First-principles data

Calculations on (Na, Nb) co-substituted perovskite SrTiO3 (2 Na on Sr sites and 2 Nb on Ti sites per 8 formula units) (one quasi-random cell, stress-free, space group P1, pseudocubic axes a ≤ b ≤ c) with PBEsol on r2SCAN+rVV10 geometries (remark: not checked against measurements; functionals give different space groups) yield a site-averaged aa component of the Na Born effective charge tensor of 1.16 e, an average Born dynamical charge of Na along b of 1.13 e, a mean Born effective charge Z*_cc of Na of 1.16 e, a site-averaged aa component of the Sr Born effective charge tensor of 2.51 e, an average Born dynamical charge of Sr along b of 2.53 e and a mean Born effective charge Z*_cc of Sr of 2.53 e.